Computed values

Compound, Space group, Case, Theory, Specific surface energy [J/m^2]
monoclinic AgSn3Sr3(10-1) slab, C2/m, -, r2SCAN, 0.63
ScInTe3, R3m, (11-20) surface, r2SCAN, 0.45
monoclinic Sn2Te5(10-1) slab, C2/m, -, r2SCAN, 0.15
tetragonal Mg2SeTe(101) slab, I-42d, -, r²SCAN+rVV10, 0.64